crystal; space group; case; method; remark; result
tetragonal Ta4W (1 0 0) surface; I4/m; 3.6 Å film; GAM; -; electron work function 4.01 eV
hexagonal Hf3Zr3AuSb2 (10-10) surface; P-62m; 6.7 Å film; DFT (PBEsol); -; γ_surf 1.86 J/m^2
orthorhombic Ga3AlP2As2; Fmm2; Si at the P position (Si_{P}), 1 in 8; r2SCAN meta-GGA; -; "lattice parameter along the a axis 7.887 angstrom; lattice constant b 7.853 angstrom; lattice parameter c 11.19 angstrom; mean dopant–neighbour distance over the 4 closest atoms 2.400 angstrom; relative variation of the volume per atom 0.670 %"
orthorhombic Zr3Pd4P4; Immm; neutral interstitial P (P_{i}), 33-atom cell, from the pure elements; OFR2; doubtful: it includes the strain energy of another functional's geometry; formation energy E_f 1.10 eV